Calculated properties

| Compound | Functional | Work of separation [J/m²] | Shortest distance across [Å] | Interface dipole [eV] |
|---|---|---|---|---|
| Fm-3m PbS(100) on I4/mmm Ca4P2O(001) | r2SCAN+rVV10 | 0.698 | 2.79 | 0.936 |